BaLiNpSe3 [Cmcm] was studied in r2SCAN+rVV10, where its magnetic polarization J equals 0.28 T.

Within r2SCAN, Ca2Pt4Ga3Sn [P-4m2] is found to have a Ca-site V_zz of 1.47 ×10²¹ V/m², a η of the EFG at Ca of 0.10, a Ca quadrupolar coupling constant C_Q (absolute value) of 1.45 MHz, a highest nuclear quadrupole resonance frequency of calcium of 0.311 MHz, a Sn-site V_zz of -10.7 ×10²¹ V/m² and a η of the EFG at Sn of 0.00.

Mn2Si [Immm] was studied in r2SCAN, where its plasma energy ħω_p equals 3.19 eV, its root-mean-square Fermi velocity equals 3.24 ×10⁵ m/s, its ρ_0 × λ equals 16.4 ×10⁻¹⁶ Ω m², its smallest intraband plasma frequency equals 2.89 eV, its maximum plasma frequency equals 3.35 eV and its ρλ along the most favorable axis equals 14.3 ×10⁻¹⁶ Ω m².

Within r2SCAN+U shifted to the HSE06 gap, LiMo3O8 [C2/m] is found to have a calculated offset of the absorption onset above the band gap of 0.35 eV, a lowest photon energy with direct absorption coefficient α_dir ≥ 10 μm⁻¹ of 2.71 eV, an α_dir(589 nm) of 0.00 per μm and an ideal solar cell efficiency for a 0.5 μm thick absorber with direct absorption only of 9.4 %.